DFT results

Within r2SCAN+rVV10, Ba3CrTe5 in P6_3/mcm is found to have a total magnetic moment per atom of 0.00 Bohr magnetons per atom.